DFT results

crystal & symmetry & case & functional & calculated band gap [eV] \\
\hline
RbBaI3 & Pnma & - & vdW-DF-C09 & 3.88 \\
KCaCO3F & - & (11-20)-oriented slab, ~8 Å thick & GGA-PBE & 3.85 \\
WNi & P4/mmm & (110) surface, 9.3 Å film & GGA-PBEsol & 0.00 \\
SrPbPI & R3m, no. 160 & - & HSE03 & 1.89 \\